[r²SCAN] PtSnF6 (space group R-3): volume = 14.3 Å³/atom
[r2SCAN linear response, mean field] chalcopyrite AgFeSe2 (space group I-42d), transition: Néel: mean-field Néel temperature by linear response = 1136 K
[GGA-PBE] NiWO4 (nickel(II) tungstate) (space group P4_2/m): formation energy = -1.61 eV/atom [measured: NiWO4 (P2/c): formation enthalpy = -1128.4 kJ/mol (298 K)]
[PBE0] KCaF3 (potassium calcium fluoride) (space group Pm-3m): formation energy = -3.56 eV/atom
[r²SCAN] CsBa3SiCl3 (space group Pm-3m): magnetic moment = 0.00 μB/atom
[r²SCAN] Ba2Mn2As2O (space group P-4m2): magnetic moment = 0.00 μB/atom
[DD-r2SCANH with spin-orbit coupling] Ca5SnBr6 (space group C2/m): excess of the least direct gap over the band gap by DD-r2SCANH = 0.00 eV
[r²SCAN] LuThPt (space group Fmmm): density = 13.07 g/cm³, energy above competing phases = 133 meV/atom, cohesive energy = 6.15 eV/atom, states at Fermi level = 0.77 per eV per atom